First-principles data

AgSn8Sb (C222); DFT-LDA (remark: doubtful: it includes the strain energy of another functional's geometry); formation energy per atom: 0.1 eV per atom
Co₃Pd₃Ni₂ (Pmm2); EAM (force field); wavenumber of the lowest-lying optical phonon at the Brillouin zone centre (negative if imaginary): 50.50 cm⁻¹
Hf₂WSiC₄ (P3m1), at a pressure of 6 GPa; r2SCAN meta-GGA; near-Fermi-level density of states (DOS, window half-width ≈ 0.2 eV): 0.362 states/eV per atom
ordered WSe₁.₇₅Te₀.₂₅ (Cm), +2.4% isotropic strain within the (100) plane; TASK; theoretical minimum direct band gap: 1.181 eV